Calculated properties

Compound  Symmetry  Case  Theory  Remark  Result
RuNiCu  P3m1  -  r²SCAN-L  -  density of electronic states g(E) within roughly 0.4 eV on either side of the Fermi level 1.204 states/eV per atom
tetragonal ordered Ca4As2.5P0.5  I-4, No. 82  neutral missing Ca atom (VCa) (site 1 of 2), 28 atoms per supercell  DFT-PBEsol  -  density of electronic states g(E) within roughly 0.4 eV on either side of the Fermi level 0.477 states/eV per atom
tetragonal AgCRuSc2  P4/mmm, No. 123  Au on the Ru site (AuRu), 1-in-6 replacement  DFT-r2SCAN  -  density of electronic states g(E) within roughly 0.4 eV on either side of the Fermi level 0.436 states/eV per atom
orthorhombic Co7Ni5  Pmm2, No. 25  neutral missing Co atom (VCo) (site 1 of 5), 36 atoms per supercell  HISS  doubtful: the cells may be in different spin or electronic states, so their differences needn't come from the stated change  density of electronic states g(E) within roughly 0.4 eV on either side of the Fermi level 0.210 states/eV per atom; degree of spin polarisation around EF -1.61 %; net μ_spin per cell 50.83 μB; largest local magnetic moment (spin contribution) 2.187 μB
orthorhombic CoNb5PtRu5  Imm2, No. 44  -  DFT-PBEsol  -  density of electronic states g(E) within roughly 0.4 eV on either side of the Fermi level 0.921 states/eV per atom
tetragonal BCaFe  P4/nmm, No. 129  neutral missing Ca atom (VCa), 24 atoms per supercell  SCAN+rVV10  -  density of electronic states g(E) within roughly 0.4 eV on either side of the Fermi level 0.495 states/eV per atom; degree of spin polarisation around EF -39.69 %; net μ_spin per cell 9.941 μB; largest local magnetic moment (spin contribution) 1.482 μB
A15 Cr3Rh  -  -  HSE12  -  density of electronic states g(E) within roughly 0.4 eV on either side of the Fermi level 0.727 states/eV per atom
B2 AlCo  Pm-3m, No. 221  Ru on the Co site (RuCo), 1-in-16 replacement  DFT (LDA)  -  density of electronic states g(E) within roughly 0.4 eV on either side of the Fermi level 0.426 states/eV per atom
cubic Ag3Pt  Pm-3m, No. 221  Al on the Ag site (AlAg), 1-in-24 replacement  TM  -  density of electronic states g(E) within roughly 0.4 eV on either side of the Fermi level 0.265 states/eV per atom
cubic AgPd4Sr  F-43m, No. 216  Cd on the Ag site (CdAg), x_Cd = 25%  DFT-HSE06  -  density of electronic states g(E) within roughly 0.4 eV on either side of the Fermi level 0.475 states/eV per atom
tetragonal AgCu3P4Sr2  P-4m2, No. 115  neutral missing Cu atom (VCu) (4-fold site), 30 atoms per supercell  TASK  -  density of electronic states g(E) within roughly 0.4 eV on either side of the Fermi level 0.365 states/eV per atom
HfFe4Pt  F-43m  -  DFT (LDA)  -  density of electronic states g(E) within roughly 0.4 eV on either side of the Fermi level 1.129 states/eV per atom; degree of spin polarisation around EF -22.92 %; largest local magnetic moment (spin contribution) 1.922 μB
trigonal Al6Ga2N7P  P3m1, No. 156  Pb on the Al site (PbAl) (site 6 of 6), 1-in-18 replacement  DFT-PBEsol  -  density of electronic states g(E) within roughly 0.4 eV on either side of the Fermi level 0.055 states/eV per atom
monoclinic C3Ge5Si5Sn3  Pm, No. 6  Sb on the Ge site (SbGe) (site 1 of 5), 1-in-10 replacement  DFT-PBEsol  -  density of electronic states g(E) within roughly 0.4 eV on either side of the Fermi level 0.162 states/eV per atom
monoclinic Fe2MnNi5Pt2  C2/m, No. 12  Mo on the Fe site (MoFe), 1-in-6 replacement  DFT-HSE06  -  density of electronic states g(E) within roughly 0.4 eV on either side of the Fermi level 0.343 states/eV per atom; degree of spin polarisation around EF -7.12 %; net μ_spin per cell 42.25 μB; largest local magnetic moment (spin contribution) 3.902 μB
monoclinic Br3Cl3KV2  Cm, No. 8  -  DFT-PBEsol  -  density of electronic states g(E) within roughly 0.4 eV on either side of the Fermi level 0.666 states/eV per atom; degree of spin polarisation around EF 100 %; largest local magnetic moment (spin contribution) 2.163 μB; enthalpy of mixing ΔH_mix from the P-31m end members KV2Cl6 and KV2Br6 0.769 meV atom⁻¹